DFT results

compound, space group, method, result
LiRhTiO4 (lithium rhodium titanium oxide), Imma, r²SCAN, electron mass parallel to the a-axis 1.3 m_e; electron mass parallel to the b-axis 3.6 m_e; electron effective mass along the c axis 9.7 m_e
C24H22K2O12P4, P-1, r2SCAN+rVV10, electron mass parallel to the a-axis 3.7 m_e
GeP4SiZn2, I-4, r²SCAN, electron eff. mass (ab plane) 0.81 m_e; electron effective mass along the c axis 0.38 m_e
EuLiO4Si, P21/c, r²SCAN, electron mass parallel to the a-axis 9.4 m_e; electron mass parallel to the b-axis 38 m_e; conduction-band effective mass normal to the (001) plane 43 m_e
K3MoO7P, C2/m, r²SCAN, electron mass parallel to the b-axis 4.3 m_e; effective electron mass at 21° to the ab-plane normal 4.9 m_e
CdZnGa4S8 (cadmium zinc gallium sulfide), P-4, r²SCAN, electron eff. mass (ab plane) 0.24 m_e; electron effective mass along the c axis 0.28 m_e
BaCuHg2F8 (barium copper mercury fluoride), P-1, r²SCAN, m_e* (16° from a*) 0.49 m_e; effective electron mass at 15° to the ab-plane normal 0.60 m_e; electron effective mass at 19° from the b axis 0.68 m_e
CaEu2V2O8 (calcium europium vanadium oxide), R-3m, r²SCAN, electron eff. mass (ab plane) 2.5 m_e; electron effective mass along the c axis 2.0 m_e
Cs3P2S8Sm, P21/c, r2SCAN+rVV10, electron mass parallel to the b-axis 0.49 m_e; electron effective mass at 18° from the c axis 2.6 m_e; m_e* (18° from a*) 3.9 m_e
BaS2, I4/mcm, r2SCAN+rVV10, electron eff. mass (ab plane) 0.66 m_e; electron effective mass along the c axis 0.59 m_e
magnesium indate, Cm, r²SCAN, effective electron mass at 9° to the ab-plane normal 0.28 m_e; effective mass of electrons in the plane perpendicular to that direction 0.25 m_e
rubidium iron molybdate, P-3, r2SCAN+U, electron eff. mass (ab plane) 2.6 m_e
UV2O8, Pnma, r²SCAN, electron mass parallel to the b-axis 11 m_e; electron mass parallel to the a-axis 12 m_e; electron effective mass along the c axis 16 m_e
ClDyO3Ti, C2/m, r²SCAN, electron mass parallel to the b-axis 2.2 m_e; electron effective mass at 3° from the a axis 25 m_e
Na3YU2Se6, C2/m, r2SCAN+rVV10, electron mass parallel to the b-axis 0.40 m_e; m_e* (8° from a*) 0.46 m_e; electron effective mass at 8° from the c axis 0.68 m_e
N3PTi, P-1, r²SCAN, electron effective mass at 20° from the b axis 0.45 m_e; electron effective mass at 21° from the a axis 0.61 m_e; effective electron mass at 4° to the ab-plane normal 8.2 m_e
Cl8CsH2Mo, P-1, r2SCAN+U+rVV10, electron mass parallel to the a-axis 2.0 m_e; m_e* at 4° from [011] 22 m_e
Li2AgHgF6 (lithium silver mercury fluoride), P1, r²SCAN, m_e* at 11° from [1−11] 7.3 m_e; m_e* at 21° from [10−1] 13 m_e
C2H4CdCl2N4, P21/c, r2SCAN+rVV10, electron effective mass at 5° from the c axis 1.3 m_e; m_e* (5° from a*) 5.1 m_e; electron mass parallel to the b-axis 6.1 m_e
K5FeO4 (potassium iron oxide), Pbca, r2SCAN+U, electron mass parallel to the a-axis 0.51 m_e; electron effective mass along the c axis 0.55 m_e; electron mass parallel to the b-axis 0.56 m_e
AsBa6NP2, P21/c, r2SCAN+rVV10, electron effective mass at 17° from the a axis 0.31 m_e; electron mass parallel to the b-axis 0.33 m_e; effective electron mass at 17° to the ab-plane normal 0.42 m_e
Eu3YV4O16 (europium yttrium vanadium oxide), C222, r²SCAN, electron mass parallel to the a-axis 19 m_e
CdPu2O8 (cadmium plutonium oxide), C2/m, r²SCAN, electron mass parallel to the b-axis 1.3 m_e
ordered Ba0.5Ca0.5Se, R-3m, r2SCAN+rVV10, electron eff. mass (ab plane) 0.42 m_e; electron effective mass along the c axis 0.41 m_e